Simulation summary

orthorhombic In2Al2P3As [Fmm2, no. 42]; DFT-HSE06; calculated widest gap near the Fermi level 2.023 eV; calculated gap between filled and empty levels 2.023 eV
tetragonal CsVN2 [I41/amd, no. 141]; WC; volume 17.9 Å³/atom